Cu$_{Co}$ in CoNiAs [No. 216] (1 in 8) was studied in r2SCAN+rVV10 (remark: doubtful), where its D(E) averaged from about 0.4 eV below to about 0.4 eV above E$_F$ equals 0.548 states/eV per atom, its spin polarization near the Fermi level equals 26.80 %, its net μ$_{spin}$ per cell equals 5.131 μB and its maximum atom-resolved spin moment equals 1.128 μB. Within LDA, a (11-20)-oriented surface of VTi$_3$C$_3$N [No. 160] (7.5 Å film) is found to have a D(E) averaged from about 0.2 eV below to about 0.2 eV above E$_F$ of 0.377 states/eV per atom. Neutral V$_{Ti}$ in DyTi$_2$Ga$_4$ [No. 139] (28-atom cell) was studied in PBEsol, where its mean radial shift ⟨Δr⟩ of the defect's first neighbours (negative if inward) equals -0.029 Å and its maximum host-atom displacement equals 0.078 Å. A neutral W antisite on the Br site (site 1 of 2) in orthorhombic WCl2Br2 [Immm] (30-atom cell) was studied in HSE06 (remark: doubtful), where its calculated maximum bandgap in the neighbourhood of the Fermi energy equals 0.591 eV. Ge$_4$Sn$_3$Si$_3$C$_6$ [No. 8] was studied in r2SCAN, where its V/N equals 15.3 Å³/atom. Within PET-OMAD-S (machine-learned potential), WMo$_9$ [No. 123] is found to have a heat of formation of 0.00 eV/atom. Within SG4, the (110) surface of LaCu2 [I41/amd] (12.7 Å film) is found to have a D(E) averaged from about 0.2 eV below to about 0.2 eV above E$_F$ of 0.712 states/eV per atom. Hg substituting for Al (3-fold site) in Sr5Al5Sn [P-6m2] (1 in 20) was studied in PET-MAD-S 1.6 (machine-learned potential), where its substitution energy equals -0.35 eV. Ti$_{Ta}$ in Ta$_2$CoAl$_3$ [No. 166] (1 in 8) was studied in r2SCAN+SOC, where its D(E) averaged from about 0.4 eV below to about 0.4 eV above E$_F$ equals 0.732 states/eV per atom. A two-dimensional structure of Mg$_2$MnCl$_6$ was studied in HISS, where its ionization potential (IP) equals 8.62 eV. Within HSE06, the monoclinic CsRbSb2S4(100) surface [C2, monoclinic] (19.7 Å film) is found to have a calculated minimum direct energy gap of 2.604 eV. Within PBEsol, MgRuO$_4$ [No. 14] is found to have a lowest Γ-point phonon frequency excluding acoustic modes (imaginary reported as negative) of 135.2 1/cm. Within PET-OMat-S (machine-learned potential), neutral In$_{Al}$ (site 1 of 2) in InGa$_5$Al$_2$Sb$_8$ [No. 1] (32-atom cell, from the pure elements) is found to have an E$_f$ of 0.20 eV. LiBa$_3$Nb$_2$O$_9$ [No. 164] was studied in LDA, where its D(E) averaged from about 0.4 eV below to about 0.4 eV above E$_F$ equals 0.672 states/eV per atom. Se substituting for Sb in Al6PAs4Sb [Pm] (1 in 4) was studied in PBEsol, where its calculated maximum bandgap in the neighbourhood of the Fermi energy equals 1.113 eV and its calculated energy gap between occupied and unoccupied states equals 0.000 eV. Within r2SCAN+D3(BJ)-ATM, a (11-20)-oriented surface of CuHfNS [No. 166] (7.2 Å film) is found to have an ionization potential (IP) of 5.31 eV.